Compound & Space group & Case & Theory & Remark & Result \\
\hline
tetragonal SnIrCa & P4/nmm & at 6 GPa & AM05 & - & mean density of states in a window of roughly ±0.2 eV centred on E$_{F}$ 0.462 states/eV per atom \\
tetragonal NbLaBa$_{2}$O$_{6}$ & I4/m & -1.6% uniaxial strain along [100] & PET-OMAD-S (machine-learned potential) & - & lowest ω$_{opt}$(Γ) (< 0 if imaginary) -76.79 1/cm \\
monoclinic AgCu$_{2}$Lu$_{3}$O$_{6}$ & C2/m & - & PBEsol & - & m$_{e}$* 0.61 mₑ \\
monoclinic Sc$_{2}$O$_{2}$S & C2/c & - & SevenNet-l3i5 (machine-learned potential) & - & shear modulus (VRH average) 43.84 GPa; Young's modulus E in the Hill approximation 117.2 GPa; Voigt-Reuss-Hill Poisson ratio ν$_{VRH}$ 0.337; speed of sound (longitudinal, polycrystalline) 7.028 km s⁻¹; transverse sound velocity v$_{t}$ of the polycrystalline aggregate 3.485 km s⁻¹; θ$_{D}$^el 481.3 K \\
Nb4Ir & I4/m & - & HSE06 & - & bulk modulus 224 GPa \\
cubic RhTi$_{3}$ & Fm$\bar{3}$m & - & PBEsol & not the ground state & magnetic moment 0.13 μB/atom \\
hexagonal WZrSi & P$\bar{6}$2m & - & r2SCAN & - & crystallographic density D$_{x}$ 10.02 g/cm³; average nearest-neighbour interatomic distance 2.634 Å; unit-cell edge length a 7.045 Å; c lattice constant 3.507 Å; ⟨d⟩ from the W site to its 4 NNs 2.589 Å \\
Ca2SnGeP4 & I-4 & - & PBEsol & - & formation energy -0.50 eV per atom \\
orthorhombic CuPtLa$_{2}$ & Amm2 & -3.6% biaxial strain in the (100) plane & LAK & - & mean density of states in a window of roughly ±0.2 eV centred on E$_{F}$ 0.832 states/eV per atom; Fermi velocity averaged over the Fermi surface 4.211 10⁵ m/s \\
monoclinic InGa$_{2}$B$_{2}$P$_{5}$ & Cm & - & HSE06 & - & m$_{e}$* 0.35 mₑ \\
monoclinic Ga$_{4}$NP$_{2}$As & Cm & +2.4% biaxial strain in the (001) plane, other dimensions held & SevenNet-0 (machine-learned potential) & - & strain energy per atom 10.01 meV atom⁻¹; direction-averaged in-plane stress σ$_{ip}$ (positive for tension) 3.309 GPa \\
γ′-Ni$_{4}$N & - & +1.2% biaxial strain in the (001) plane & optB88-vdW+SOC & - & magnetic moment 0.26 μB/atom \\